Calculated properties

Sr3Al2Ge4 in C2/m by r2SCAN => Bader partial charge averaged over Sr sites 1.34 e, Bader partial charge averaged over Al sites 1.07 e, Bader partial charge averaged over Ge sites -1.54 e
Cs3NpCl8 in Cc by r²SCAN+U => Bader partial charge averaged over Cs sites 0.88 e, Bader partial charge averaged over Np sites 2.43 e, Bader partial charge averaged over Cl sites -0.64 e
Bi4(P2Se6)3 in P21/c by r²SCAN+rVV10 => Bader partial charge averaged over Bi sites 1.20 e, Bader partial charge averaged over P sites 0.40 e, Bader partial charge averaged over Se sites -0.40 e
BaPt2Si2 in C2/m by r2SCAN => Bader partial charge averaged over Ba sites 1.37 e, Bader partial charge averaged over Pt sites -1.39 e, Bader partial charge averaged over Si sites 0.71 e
Ba2CdCl6 in P21/c by r²SCAN+rVV10 => Bader partial charge averaged over Ba sites 1.63 e, Bader partial charge averaged over Cd sites 1.18 e, Bader partial charge averaged over Cl sites -0.74 e
LiVOsGe in F-43m by r2SCAN => Bader partial charge averaged over Li sites 0.84 e, Bader partial charge averaged over V sites 1.02 e, Bader partial charge averaged over Os sites -1.58 e, Bader partial charge averaged over Ge sites -0.27 e
Ti2Rh2BiSb in Pm by r2SCAN => Bader partial charge averaged over Ti sites 1.45 e, Bader partial charge averaged over Rh sites -1.31 e, Bader partial charge averaged over Bi sites -0.16 e, Bader partial charge averaged over Sb sites -0.13 e
Hf3PtCu2 in P-3m1 by r2SCAN => Bader partial charge averaged over Hf sites 1.51 e, Bader partial charge averaged over Pt sites -2.45 e, Bader partial charge averaged over Cu sites -1.05 e
WNi4Pt4 in I4/mmm by r2SCAN => Bader partial charge averaged over W sites 1.33 e, Bader partial charge averaged over Ni sites 0.20 e, Bader partial charge averaged over Pt sites -0.53 e
Sc3HfP4 in Cmmm by r2SCAN => Bader partial charge averaged over Sc sites 1.69 e, Bader partial charge averaged over Hf sites 1.91 e, Bader partial charge averaged over P sites -1.74 e
Ca2Pd2Zn3 in C2/m by r2SCAN => Bader partial charge averaged over Ca sites 1.36 e, Bader partial charge averaged over Pd sites -1.14 e, Bader partial charge averaged over Zn sites -0.15 e
ZnGaAl4 in Cmcm by r2SCAN => Bader partial charge averaged over Zn sites -0.65 e, Bader partial charge averaged over Ga sites -0.91 e, Bader partial charge averaged over Al sites 0.39 e
FeRhIrZn in F-43m by r2SCAN => Bader partial charge averaged over Fe sites 0.81 e, Bader partial charge averaged over Rh sites -0.43 e, Bader partial charge averaged over Ir sites -0.88 e, Bader partial charge averaged over Zn sites 0.50 e
Rb2CoPu3O12 in P-1 by r²SCAN+U => Bader partial charge averaged over Rb sites 0.91 e, Bader partial charge averaged over Co sites 1.77 e, Bader partial charge averaged over Pu sites 2.69 e, Bader partial charge averaged over O sites -0.97 e
Ca2ZnMoN4 in Pmn21 by r2SCAN => Bader partial charge averaged over Ca sites 1.49 e, Bader partial charge averaged over Zn sites 1.10 e, Bader partial charge averaged over Mo sites 2.19 e, Bader partial charge averaged over N sites -1.57 e
RhPdAgSn in F-43m by r2SCAN => Bader partial charge averaged over Rh sites -0.43 e, Bader partial charge averaged over Pd sites -0.35 e, Bader partial charge averaged over Ag sites 0.06 e, Bader partial charge averaged over Sn sites 0.72 e